clean Rh(111) surface, surface Rh atom (bonded to 9 Rh, and to O of the adsorbate; 0.1 Å above the adsorbate-free surface's top heavy atom; one of 2 alike) beside intact adsorbed HCHO, coverage 1.01 × 10¹⁴ cm⁻² by r²SCAN on r²SCAN+rVV10 geometries -> Bader charge of Rh (ground state) 0.14 e, Bader charge of Rh (with the core hole, counting its charge) 0.01 e